Calculated properties

1. the gas-phase protolysis GeH3I + HI → GeH2I2 + H2: ωB97X-D3(BJ) Ge-I distance (new bond in the first product) 2.48 Å, Ge-I Mayer bond order (new bond in the first product) 1.06, Hirshfeld charge on the Ge in the first product 0.26 e, H-H distance (new bond in the second product) 0.76 Å, H-H Mayer bond order (new bond in the second product) 1.00